Relaxed structures from a DFT study of these cases:
- a 2-atom Sn cluster on α-cristobalite SiO2(101) with 2.4 OSiMe3 and 2.4 OH per nm²
- a single Sn adatom on α-cristobalite SiO2(101) with 2.4 OSiMe3 and 2.4 OH per nm²
- a 3-atom Sn cluster on α-cristobalite SiO2(101) with 2.4 OSiMe3 and 2.4 OH per nm²
- a 4-atom Sn cluster on α-cristobalite SiO2(101) with 2.4 OSiMe3 and 2.4 OH per nm²
- a 5-atom Sn cluster on α-cristobalite SiO2(101) with 2.4 OSiMe3 and 2.4 OH per nm²
- a 6-atom Sn cluster on α-cristobalite SiO2(101) with 2.4 OSiMe3 and 2.4 OH per nm²

They can include metastable forms and reference structures, such as a clean host or a free molecule. Learned potentials proposed many of the starting structures, and made any amorphous part.

A slab (C12H48O64Si36Sn6), relaxed in PBEsol with the first 40 atoms held:
166
Lattice="12.8567 0 0 -2.0524 12.6918 0 0 0 30.6" pbc="T T F"
H 7.08 2.814 2
H 3.353 5.987 2
H -0.375 9.16 2
H 8.755 12.333 2
H 1.73 0.184 2.474
H 10.859 3.357 2.474
H 7.132 6.53 2.474
H 3.405 9.703 2.474
O 5.86 1.102 3.332
O 2.133 4.275 3.332
O 11.262 7.448 3.332
O 7.535 10.621 3.332
Si 6.589 2.542 3.355
Si 2.862 5.715 3.355
Si -0.866 8.888 3.355
Si 8.264 12.061 3.355
Si 2.254 0.294 3.843
O 9.266 0.518 3.774
Si 11.383 3.467 3.843
O 5.539 3.691 3.774
Si 7.656 6.64 3.843
O 1.812 6.864 3.774
Si 3.929 9.813 3.843
O 10.942 10.037 3.774
O 0 2.816 3.898
O 9.129 5.989 3.898
O 5.402 9.162 3.898
O 1.675 12.335 3.898
Si 5.232 0.017 4.345
O 2.383 1.84 4.29
Si 1.505 3.19 4.345
O 11.512 5.013 4.29
Si 10.634 6.363 4.345
O 7.785 8.186 4.29
Si 6.907 9.536 4.345
O 4.058 11.358 4.29
O 7.806 2.577 4.414
O 4.078 5.75 4.414
O 0.351 8.923 4.414
O 9.48 12.096 4.414
Si 9.106 1.721 4.847
O 10.417 2.672 4.883
Si 5.379 4.891 4.858
O 6.688 5.846 4.882
Si 1.649 8.067 4.851
O 2.963 9.015 4.883
Si 10.78 11.234 4.867
O -0.768 12.192 4.882
O 10.684 6.993 5.844
O 5.283 0.628 5.851
O 1.52 3.792 5.865
O 6.934 10.157 5.853
O 8.882 1.125 6.333
O 1.409 7.488 6.343
O 5.181 4.297 6.353
O 10.589 10.641 6.367
O 9.708 5.017 7.254
O 5.941 8.186 7.265
O 2.183 11.374 7.273
Si 4.892 0.163 7.354
O 0.574 1.85 7.361
Si 1.181 3.351 7.394
Si 10.312 6.52 7.35
Si 6.551 9.685 7.359
O 11.141 0.593 7.624
O 3.661 6.932 7.597
O 7.42 3.799 7.7
Si 9.63 1.146 7.768
Si 5.894 4.323 7.811
Si 2.161 7.512 7.777
O -0.077 10.096 7.777
Si -1.597 10.651 7.851
O 3.779 1.168 7.967
O 9.179 7.495 7.978
O 5.432 10.662 8.017
O 0.075 4.335 8.069
O 6.192 0.219 8.32
Si 12.576 0.869 8.336
O 2.507 3.436 8.322
Si 8.908 4.057 8.293
O 11.617 6.591 8.306
Si 5.108 7.22 8.271
O 7.846 9.742 8.324
Si 1.417 10.406 8.335
O 9.69 2.641 8.402
O 5.91 5.822 8.445
O 2.238 9.006 8.416
O -1.548 12.151 8.477
O 8.81 0.178 8.765
O 5.089 3.34 8.811
O 1.36 6.559 8.803
O 10.409 9.693 8.844
Si 3.704 2.499 8.895
Si -0.02 5.717 8.925
Si 9.041 8.82 8.916
Si 5.375 12.032 8.898
O 12.427 1.463 9.845
O 8.913 4.66 9.803
O 4.973 7.853 9.765
H 4.581 8.742 9.823
O 1.43 11.024 9.842
H 12.045 2.353 9.93
H 8.467 5.51 9.956
H 1.05 11.911 9.964
O 3.445 2.034 10.418
O 8.729 8.359 10.423
O -0.254 5.407 10.494
O 5.184 11.691 10.463
H 0.109 8.549 10.706
H 7.919 2.107 10.754
H 11.226 8.231 10.942
H 6.179 1.838 11.022
H 3.773 5.084 11.082
H 10.005 0.072 11.448
C -0.637 8.128 11.4
C 7.178 1.701 11.463
H 6.961 5.955 11.522
H 6.349 9.891 11.536
H 0.923 3.597 11.593
H 5.235 4.217 11.623
H 2.276 6.831 11.821
Si 5.504 12.605 11.841
Si 3.264 2.774 11.915
C 4.173 4.403 11.851
Si -0.177 6.385 11.864
Si 8.087 8.127 11.946
H 5.63 8.324 11.964
H 0.984 1.888 12.091
H 8.64 5.657 12.081
C 7.76 6.307 12.2
C 6.464 9.008 12.181
C 1.437 2.881 12.255
H -0.615 8.761 12.307
C 7.31 12.487 12.3
H 7.24 2.316 12.377
C 1.548 6.466 12.563
H 7.601 11.484 12.642
H 4.121 4.928 12.819
H 10.499 5.571 12.774
H 3.373 11.817 12.831
H 1.899 5.501 12.952
H 9.585 9.818 12.977
H 9.576 0.505 13.117
H 5.135 1.65 13.128
C 11.546 5.594 13.112
H 3.656 0.655 13.17
C 4.04 1.689 13.215
H 7.384 6.166 13.228
H 10.239 8.179 13.231
C 9.313 8.771 13.196
H 6.385 9.334 13.232
C 4.418 11.875 13.169
H 1.247 3.173 13.302
H 11.864 4.554 13.293
H 1.537 7.185 13.403
H 4.751 10.854 13.412
Sn -0.65 11.456 13.879
H 11.589 6.132 14.076
H 4.445 12.476 14.092
H 3.791 2.084 14.215
H 8.86 8.751 14.201
Sn -0.741 8.931 16.139
Sn 1.124 11.139 16.109
Sn 10.631 11.406 16.266
Sn 1.707 0.873 16.582
Sn -0.463 11.011 18.549

A slab (C12H48O64Si36Sn6), relaxed in rev-vdW-DF2 with the first 40 atoms held:
166
Lattice="12.8567 0 0 -2.0524 12.6918 0 0 0 30.6" pbc="T T F"
H 7.08 2.814 2
H 3.353 5.987 2
H -0.375 9.16 2
H 8.755 12.333 2
H 1.73 0.184 2.474
H 10.859 3.357 2.474
H 7.132 6.53 2.474
H 3.405 9.703 2.474
O 5.86 1.102 3.332
O 2.133 4.275 3.332
O 11.262 7.448 3.332
O 7.535 10.621 3.332
Si 6.589 2.542 3.355
Si 2.862 5.715 3.355
Si -0.866 8.888 3.355
Si 8.264 12.061 3.355
Si 2.254 0.294 3.843
O 9.266 0.518 3.774
Si 11.383 3.467 3.843
O 5.539 3.691 3.774
Si 7.656 6.64 3.843
O 1.812 6.864 3.774
Si 3.929 9.813 3.843
O 10.942 10.037 3.774
O 0 2.816 3.898
O 9.129 5.989 3.898
O 5.402 9.162 3.898
O 1.675 12.335 3.898
Si 5.232 0.017 4.345
O 2.383 1.84 4.29
Si 1.505 3.19 4.345
O 11.512 5.013 4.29
Si 10.634 6.363 4.345
O 7.785 8.186 4.29
Si 6.907 9.536 4.345
O 4.058 11.358 4.29
O 7.806 2.577 4.414
O 4.078 5.75 4.414
O 0.351 8.923 4.414
O 9.48 12.096 4.414
Si 9.105 1.719 4.851
O 10.419 2.672 4.892
Si 5.378 4.889 4.862
O 6.689 5.847 4.892
Si 1.648 8.064 4.859
O 2.964 9.015 4.893
Si 10.779 11.229 4.877
O -0.767 12.191 4.892
O 10.687 7.013 5.839
O 5.27 0.636 5.851
O 1.525 3.803 5.863
O 6.921 10.168 5.854
O 8.875 1.107 6.331
O 1.407 7.468 6.348
O 5.182 4.275 6.353
O 10.587 10.621 6.375
O 9.667 5.042 7.221
O 0.543 1.862 7.35
Si 10.274 6.548 7.34
O 5.884 8.21 7.261
O 2.139 11.387 7.284
Si 4.847 0.183 7.352
Si 1.15 3.369 7.387
Si 6.501 9.711 7.357
O 11.136 0.541 7.634
O 3.644 6.874 7.638
O 7.421 3.745 7.724
Si 9.632 1.133 7.765
Si 5.9 4.303 7.812
Si 2.151 7.491 7.791
O -0.093 10.043 7.822
O 3.721 1.197 7.937
O 9.13 7.535 7.939
Si -1.608 10.633 7.868
O 0.025 4.363 8.022
O 5.377 10.704 7.995
O 6.14 0.263 8.332
Si 12.576 0.855 8.332
Si 8.922 4.048 8.276
O 11.559 6.615 8.329
Si 5.105 7.2 8.276
O 7.782 9.772 8.348
O 9.74 2.646 8.364
O 2.458 3.464 8.35
O 5.954 5.819 8.415
O 2.263 9 8.403
Si 1.41 10.388 8.351
O -1.517 12.149 8.465
O 8.776 0.204 8.77
O 5.06 3.348 8.812
O 1.312 6.574 8.824
Si 3.665 2.513 8.894
Si -0.071 5.722 8.92
Si 8.981 8.836 8.917
O 10.354 9.713 8.867
Si 5.329 12.067 8.895
O 12.424 1.45 9.846
O 8.96 4.664 9.787
O 4.995 7.814 9.784
H 11.999 2.319 9.945
H 4.533 8.665 9.882
O 1.441 10.994 9.868
H 8.466 5.485 9.952
H 1.026 11.86 10.026
O 3.422 2.042 10.423
O 8.652 8.331 10.411
O -0.301 5.366 10.481
O 5.143 11.745 10.468
H 7.977 2.171 10.649
H -0.057 8.481 10.699
H 3.459 5.185 10.829
H 6.233 1.947 10.921
H 11.061 8.149 10.894
H 6.73 5.984 11.25
H 10.016 0.12 11.345
H 5.019 4.468 11.301
C 7.228 1.804 11.367
C -0.817 8.064 11.38
H 6.234 9.866 11.359
H 0.82 3.521 11.524
C 3.969 4.593 11.605
Si 7.571 0.015 11.805
Si 3.211 2.901 11.859
Si -0.346 6.324 11.87
Si 7.916 8.077 11.895
C 7.433 6.275 12.048
H 2.087 6.851 11.979
H 0.992 1.865 12.137
H 8.276 5.572 12.065
H 5.484 8.464 12.146
C 6.375 9.108 12.139
C 1.381 2.892 12.229
C 7.343 12.566 12.221
H 7.302 2.448 12.259
H -0.827 8.706 12.276
H 3.959 5.179 12.536
H 10.32 5.354 12.552
H 7.634 11.568 12.577
C 1.33 6.477 12.686
H 3.384 12.005 12.837
H 9.647 0.598 13.015
C 11.315 5.451 13.01
H 6.89 6.153 13.001
H 5.207 2.106 13.134
H 1.693 5.543 13.129
H 6.432 9.623 13.109
H 9.49 9.589 13.07
C 4.118 2.029 13.238
H 11.685 4.435 13.217
C 9.139 8.556 13.224
C 4.427 12.064 13.181
H 3.852 0.963 13.296
H 1.176 3.244 13.252
H 10.017 7.901 13.263
H 1.238 7.22 13.497
H 4.733 11.054 13.487
Sn -0.755 11.613 13.461
H 11.211 5.973 13.974
H 6.511 0.025 14.067
H 3.837 2.489 14.2
H 8.644 8.52 14.208
Sn -0.82 9.089 15.831
Sn 0.997 11.375 15.759
Sn 10.462 11.556 15.846
Sn 1.485 1.102 16.209
Sn -0.649 11.241 18.208
